With PBE, we obtain for hexagonal AlCo (11-20) (space group P-6m2) (6.8 Å thick layer) (remark: doubtful: it includes the strain energy of another functional's geometry) a specific surface energy of 2.22 J/m^2.